First-principles data

DFT (r2SCAN) run on amorphous In-Zn oxide (In:Zn = 5:1), In atom (bonded to 5 O; to 6 O without the defect; 2.33 Å from the defect) at an O vacancy (charge 0; the missing O was bonded to 4 In; nearest metals In at 2.0 Å, In at 2.1 Å, In at 2.3 Å, In at 2.4 Å and In at 3.5 Å) (remark: such values missed their lab check, which had only other elements; a learned potential made the glass; it may ionize in a larger cell) finished: quadrupole coupling C_Q of ¹¹⁵In = 208 MHz, field-gradient asymmetry η = 0.33
ωB97M-V/C-PCM//B3LYP-D4 run on water attack on cluster-modeled GeO₂ (Ge(OH)₂F-OGe(OH)₃) with Ge-O bond rupture in aqueous solution, in neat water with 3 additional explicit waters, associative route (remark: this method missed its lab check) finished: Gibbs energy barrier at 25 °C (largest rise from the reactants or any minimum reached first) = 18.3 kJ/mol, log10 of the Eyring rate per bond in s⁻¹ (25 °C, in pure water) = 9.6
ωB97M-V//ωB97X-D3(BJ) run on gaseous GeH2(OiPr), name: dihydrido(isopropoxo)germanium (remark: not checked against measurements) finished: adiabatic electron affinity = 1.86 eV
harmonic transition-state theory on rev-vdW-DF2 run on bond scission of adsorbed SiClN(CH₃)₂ that gives N(CH₃)₂* and SiCl* on Si-terminated WSi₂(112) with the tetragonal crystal structure (remark: this method missed its lab check on barriers) finished: log10 of the forward rate constant in s⁻¹ (200 °C) = 12.2, log10 of the forward rate constant in s⁻¹ (300 °C) = 12.4, log10 of the forward rate constant in s⁻¹ (400 °C) = 12.5, log10 of the backward rate constant in s⁻¹ (300 °C, per site at unit coverages) = 10.6
r²SCAN+rVV10 run on PCl₃ on Si(100)-(2×1) where every dimer carries one OH on one atom and one H on the other, the OH always on the same side of the row, coverage 0.85 per nm², reacted: split into PCl2 (on Si) and Cl (on Si), 1 P-Cl bond opened (remark: not checked against measurements; other products may be lower) finished: reactive adsorption energy from the gas (negative if exothermic) = -1.16 eV
r²SCAN+rVV10 with HSE06 band edges run on alpha-GeSe, S_{Se}, chemical potentials referenced to the elemental phases (remark: not checked against measurements) finished: formation energy with Fermi level in mid gap = -0.10 eV, most stable charge with Fermi level in mid gap = 0.00 e
transition-state theory on r²SCAN+rVV10 run on amorphous SiO2 with 4.1 OH per nm², reaction O-H* + HfCl4 → O-HfCl3* + HCl at a full inhibitor layer of tris(dimethylamino)(methyl)silane (bound by SiMe(NMe2)3 + H* → SiC5H15N2* + C2H7N; 1.4 per nm²), less one molecule per cell,, 1.45 nm² cell, gas at 10 Pa (remark: not checked against measurements; one patch of a glass that a learned potential made; the slab has a lower form; with estimated vibrations) finished: log10 of the rate constant of desorption of the gaseous product in s⁻¹ (250 °C) = 11.4, log10 of the reaction probability per collision (250 °C) = 0.0
HISS run on O vacancy with added 2 F near the interface of SiO2 on the polar faces of GaN, Ga-face (0001) GaN/a-SiO₂ interface 1, 0.7 Å into the SiO₂ (remark: one site in one model; not checked against measurements) finished: binding energy (positive if bound) relative to 2 free F atoms (charge 0 before and after) = 11.09 eV, binding energy (positive if bound) relative to 2 free F atoms (Fermi level at the VBM of GaN) = 6.63 eV, binding energy (positive if bound) relative to 2 free F atoms (Fermi level at mid-gap of GaN) = 10.69 eV, binding energy (positive if bound) relative to 2 free F atoms (Fermi level at the CBM of GaN) = 10.91 eV
LAK on r²SCAN geometries run on amorphous In-Ga-Zn oxide (In:Ga:Zn = 2:1:2), O atom (bonded to 1 In, 1 Ga and 1 Zn; 2.98 Å from the defect) at an O vacancy holding one H (charge +1; as H on metal; the missing O was bonded to 1 In, 1 Ga and 2 Zn; nearest metals Zn at 2.0 Å, Zn at 2.0 Å, Ga at 2.2 Å, In at 2.9 Å and Zn at 3.1 Å) (remark: such values missed their lab check; a learned potential made the glass; includes a lasting rearrangement of the glass) finished: quadrupole coupling C_Q of ¹⁷O = 4.67 MHz
r²SCAN-D4/SMD//B3LYP-D4 run on H₃O⁺-assisted aqueous reaction of H₃PO₄ with the low-k SiOCH model cluster Si(OSiH₃)₂(CH₃)-OSiH₃ that breaks the Si–O bond, 3 extra explicit H2O, [preassociated etchant] = 1 M, direct route, no adduct (remark: this method missed its lab check) finished: Gibbs energy of the reactant complex relative to the separated reactants (25 °C) = 24.3 kJ/mol, Gibbs energy of the transition state relative to the separated reactants (Si-O forms, Si-O breaks and 2 H transfers, 25 °C) = 71.2 kJ/mol, Gibbs energy of the product complex relative to the separated reactants (25 °C) = 27.1 kJ/mol
r²SCAN+rVV10//rev-vdW-DF2 run on reaction Mo(NH3)(Cp)* → Mo(NH2)(Cp)* + H* on Mo/N-terminated β-Mo2N(001) (remark: the same calculation in rev-vdW-DF2 missed its lab check) finished: activation barrier from the adsorbed reactant = 0.17 eV
r²SCAN+rVV10 run on Zn_2 on clean monoclinic HfO₂(-111), lowest-energy structure found, unreacted with the surface (remark: this method missed its lab check) finished: binding energy per atom against isolated adatoms (positive if bound) = 0.07 eV, energy to detach one atom as an isolated adatom = 0.13 eV, energy per atom relative to the bulk metal = 1.08 eV, binding energy per atom against free atoms (positive if bound) = 0.60 eV